- a-InGaZnO4 obtained at a quenching rate of 3 K ps⁻¹, O atom (bonded to 2 In and 3 Zn; to 2 In and 2 Zn without the defect; 2.54 Å from the defect) at an O vacancy holding one H (charge -1; as H on metal; the missing O was bonded to 1 In, 1 Ga and 2 Zn; nearest metals Zn at 1.3 Å, Ga at 1.9 Å, Zn at 1.9 Å, In at 2.6 Å and Ga at 3.2 Å): r²SCAN (remark: not checked against measurements; a learned potential made the glass; it may ionize in a larger cell; metals trap two of the electrons, and in HSE06 such forms are almost never as stable as charge +1; without the cell's charged background, about 0.2 eV higher per unit of positive charge; with the core hole its sign may differ) initial-state O 1s binding energy relative to the average for oxygen in the defect-free film 0.05 eV, initial-state oxygen 1s core-electron binding energy minus that of the same atom without the defect 0.17 eV
- amorphous In-Ga-Zn-O (In:Ga:Zn = 2:3:1), O atom (bonded to 3 Ga; 3.74 Å from the defect) at interstitial H (charge -1; as a hydroxyl; nearest metals Ga at 2.6 Å, Ga at 2.6 Å, Ga at 2.8 Å, Ga at 3.4 Å and Zn at 3.4 Å): r²SCAN (remark: not checked against measurements; a learned potential made the glass; it may ionize in a larger cell; metals trap two of the electrons, and in HSE06 such forms are almost never as stable as charge +1; without the cell's charged background, about 0.2 eV higher per unit of positive charge; with the core hole its sign may differ) initial-state O 1s binding energy relative to the average for oxygen in the defect-free film 0.35 eV, initial-state oxygen 1s core-electron binding energy minus that of the same atom without the defect -0.12 eV
- amorphous oxide of In and Ga in the atomic ratio 3:1, O atom (bonded to 4 In; 2.77 Å from the defect) (the lower in shift of 2 such) at an O vacancy holding two H (charge +2; as one H on metal and a hydroxyl; the missing O was bonded to 3 In and 1 Ga; nearest metals In at 2.1 Å, Ga at 2.2 Å, In at 2.2 Å, In at 2.5 Å and In at 3.4 Å): r²SCAN (remark: not checked against measurements; a learned potential made the glass; without the cell's charged background, about 0.2 eV higher per unit of positive charge; with the core hole its sign may differ) initial-state O 1s binding energy relative to the average for oxygen in the defect-free film 0.11 eV, initial-state oxygen 1s core-electron binding energy minus that of the same atom without the defect 0.41 eV
- amorphous In-Ga-Zn-O (In:Ga:Zn = 1:2:1), O atom (bonded to 1 In and 2 Ga; 3.23 Å from the defect) at interstitial H (charge -1; as a hydroxyl; nearest metals Ga at 2.3 Å, Ga at 2.3 Å, Zn at 2.8 Å, Zn at 3.0 Å and In at 3.0 Å): r²SCAN (remark: not checked against measurements; a learned potential made the glass; metals trap two of the electrons, and in HSE06 such forms are almost never as stable as charge +1; includes a lasting rearrangement of the glass; without the cell's charged background, about 0.2 eV higher per unit of positive charge; with the core hole its sign may differ) initial-state O 1s binding energy relative to the average for oxygen in the defect-free film -0.20 eV, initial-state oxygen 1s core-electron binding energy minus that of the same atom without the defect -0.24 eV